ZrWMo2N4 [No. 164], -1.2% biaxial strain in the (0001) plane by PBE -> electronic DOS in a window of about ±0.2 eV centered on the Fermi energy 0.377 states/eV per atom, strain energy Es 6.491 meV/atom, average of the two in-plane principal stresses (tension taken as positive) -7.843 GPa
zinc-blende SiGe [No. 216], +1.5% biaxial strain in the (001) plane by PET-MAD-S 1.6 (machine-learned potential) -> lowest optical-branch frequency at the BZ center (negative for an imaginary mode) 403.5 cm⁻¹